First-principles data

Cu5InF8 in C2/m by PET-MAD-S 1.6 (machine-learned potential) (remark: doubtful: it relaxed to a cell whose proportions differ from the given one's by over 8%) → mean atomic volume 13.8 Å3/atom
V2NiAl2B2 in Cmmm, -3% biaxial strain in the (001) plane, other dimensions held by MACE-MPA-0 (machine-learned potential) → strain energy per atom 28.29 meV per atom, mean in-plane stress σ∥ (positive = tensile) -14.73 GPa
Pb8S5SeTe2 in #10, +4.5% strain along [001], no Poisson relaxation by PET-MAD-S 1.6 (machine-learned potential) → strain energy per atom 12.57 meV per atom, σ_uniaxial (tensile > 0) 2.994 GPa
sulphur in #139, at a pressure of 3 GPa by r2SCAN+rVV10 → DOS within ~0.2 eV of EF 0.291 states/eV per atom, mean Fermi speed 9.747 10⁵ m/s
MnPtS2 in R-3m, spins alternating (11-20) planes by DFT-PBEsol → calculated bandgap energy 0.00 eV
K2ScInO4 in #187, under biaxial strain of -1% in the (0001) plane by DFT-r2SCAN → mean atomic volume 13.9 Å3/atom
Cs3Rb3Bi2 in #156 by PET-OMAD-S (machine-learned potential) → lowest ω_opt(Γ) (< 0 if imaginary) 23.32 cm^-1
CsRbI2O6 in Pm, on the lattice of CsKI2O6 by DFT-r2SCAN → calculated bandgap energy 3.13 eV
zinc-blende beryllium selenide in #216, under biaxial strain of -1% in the (111) plane by DFT-PBEsol → calculated Eg (direct) 4.301 eV; vs expt.: unstrained BeSe (zincblende, F-43m): smallest direct gap 5.5 eV (direct gap at zone centre)
Ti6C3S2 in #12, (100) in-plane biaxial strain of +2%, no out-of-plane cell relaxation by MACE-MPA-0 (machine-learned potential) → strain energy per atom 9.706 meV per atom, mean in-plane stress σ∥ (positive = tensile) 5.615 GPa
2H-tungsten telluride in #194, at a pressure of 3 GPa by LAK → median optical excitation energy 3.775 eV
CO2 in Pa-3 by v2-sregTM → CBM effective mass 0.72 m₀